Computed values

Calculations on the Hg_Al defect in delta-AlLiO2 (1 out of 10) with DFT-PBEsol yield a total spin moment per cell of 0.999 μB and a highest spin moment of any atom of 0.223 μB.
Calculations on cubic AlNiRuNb (F-43m) with DFT-PBEsol yield an E_form of -0.43 eV per atom.
With rev-vdW-DF2, we obtain for a nanosheet of monoclinic VTe3 (P2_1/m) (1 monolayer) an E_form of -0.10 eV per atom.
Calculations on monoclinic NbTaY6O14 (C2/m) with hybrid DFT (HSE06) yield a theoretical largest energy gap near the Fermi level of 4.702 eV and a theoretical energy of the lowest unoccupied state relative to the highest occupied state of 4.702 eV.
Calculations on triclinic Hg2Zn2Cd2S5Te (P1) with Stillinger-Weber (force field) yield a volume per atom of 24.6 Å3/atom.
With r2SCAN+SOC, we obtain for triclinic GaIn5P2Sb4 (P1) a density of states within about 0.4 eV of the Fermi energy of 0.037 states/eV per atom.
Calculations on the Sb_i^{×} defect in rhombohedral YLaAsSb (R3m) (28-atom host supercell, chemical potentials taken from the elemental phases) with DFT (r2SCAN) yield an E_form of 2.77 eV.
Calculations on orthorhombic ordered Sr2.5Ca0.5Sn5 (Amm2) with SevenNet-0 (machine-learned potential) yield an E_form of -0.60 eV per atom.
Calculations on trigonal TiZr3Sb2As2 (P3m1) with DFT (r2SCAN) yield a cell length a of 3.891 Å and a cell parameter along the c axis of 13.16 Å.
With hybrid DFT (HSE06), we obtain for the (101) surface plane of tetragonal Au4VSc (P4/mmm) (12.8 Å slab) (remark: doubtful: it includes the strain energy of another functional's geometry) a surface energy γ of 1.59 J m-2.
Calculations on trigonal Bi2LiNa4Cs (P3m1) with PET-MAD-S 1.6+D3(BJ) (machine-learned potential) yield an elastic constant C44 of 5.91 GPa, a max. Γ phonon freq. (computed cell) of 222.9 cm-1, a ΔH_mix relative to CsNa5Bi2 (P3m1) and CsLi5Bi2 (P3m1) of 26.02 meV per atom, a ν_VRH of 0.250, a longitudinal sound velocity vl (polycrystalline) of 2.568 km s⁻¹ and a shear sound speed (polycrystalline) of 1.483 km s⁻¹.
Calculations on the Al_V defect (4-fold site) in tetragonal VSc2O5 (I-4) (1 out of 5) with DFT (r2SCAN) yield a total spin moment per cell of 3 μB and a highest spin moment of any atom of 0.637 μB.